Calculated properties

* trigonal Pt-Al compound Pt2Al3 [No. 164], complex of one Pt atom on an Al site and one Al vacancy: RPBE (remark: the same calculation in r2SCAN missed its lab check on diffusion in compounds; its lowest form is 2 × Al vacancy plus Pt interstitial) effective defect formation energy in the stoichiometric compound at 300 °C 3.66 eV